{"formula": "TlWF6", "sg": "R-3", "xc": "r²SCAN+rVV10", "maximum local magnetic moment [μ_B]": 0.43, "J_s [T]": 0.10, "energy of the lowest non-ferromagnetic order relative to the ferromagnetic state [meV per magnetic atom]": 0.0}
{"formula": "NiIn2Sn", "sg": "P4/nmm", "case": "without spin polarization", "xc": "DFT (r2SCAN)", "E_form [eV atom⁻¹]": -0.1}
{"formula": "U2NSe2", "sg": "Pmmn", "xc": "DFT (r2SCAN)", "average volume per atom [A^3/atom]": 22}
{"formula": "ZnCo3Fe8O16", "sg": "P-4m2", "case": "transition: Curie", "xc": "r²SCAN+U fit to orders, Monte Carlo", "Curie temperature T_C by total-energy mapping [K]": 240}